DFT results

| Crystal | Symmetry | Method | ΔHf [eV atom⁻¹] |
|---|---|---|---|
| NiCuLa2O6 | C2/m | DFT (r2SCAN) | -2.4 |